Q: What does r2SCAN give for Cl substituting for Si at the coincidence interface of tetragonal WSi2(110) with Ti-terminated TiN(111) (one solute atom per 0.71 nm², matched at 4:9 surface cells, rotated by 0.2°, TiN strained by 1.2% and 0.4%) (remark: this method missed its lab check; an idealized interface, with no sites tried inside the TiN; the conductor would break within itself first)?
A: The Rice-Wang change in the work of separation per solute atom (negative if embrittling) (solute on the TiN fracture surface) is -5.02 eV and the change in the work of separation per area (solute on the TiN fracture surface) is -1.13 J/m².

Task: estimate the one-shot HSE06 on r2SCAN+rVV10 orbitals and geometries result for a free-standing (111) film of 5 cation layers cut from polar orthorhombic (Pca21) Hf0.5Zr0.5O2 (polar axis c, Hf and Zr in alternate planes, with 1 × (O²⁻ added on the positive face and O²⁻ taken off on the negative face) per 45 Å² cell) (remark: not checked against measurements; includes the effect of the field from its faces' net charge; it may have no barrier to the lower form; only metastable).
Answer: excess energy per surface area (mean of both faces, relative to the crystal) 1.558 J/m², energy relative to the bulk monoclinic (P21/c) phase 507.5 meV per cation and energy change from the bare film (per pair of charges put on the faces, negative if favorable) 1.489 eV

Task: estimate the PBEsol (partly with r2SCAN force constants) + Boltzmann transport (3- and 4-phonon and isotope scattering) result for beta-trisilicon tetranitride (mean over all directions) (remark: the same calculation in r2SCAN missed its lab check; this method makes the pure crystal's conductivity far too high).
Answer: lattice thermal conductivity at 200 K 302 W/(m K), lattice thermal conductivity at 300 K 163 W/(m K), lattice thermal conductivity at 400 K 109 W/(m K) and lattice thermal conductivity at 600 K 64.9 W/(m K)
In the lab, it shows a thermal conductivity of 29 W/(m K) (ceramic, hot-pressed sintered body).

Q: What does HSE06+rVV10 on r2SCAN+rVV10 geometries give for one Au atom on free-standing monolayer h-BN with a single B vacancy, at 4% biaxial tension (remark: not checked against measurements; assumes that the spin changes freely; leaving the opening costs more)?
A: The barrier to pass through the sheet from where it lands is 0.61 eV.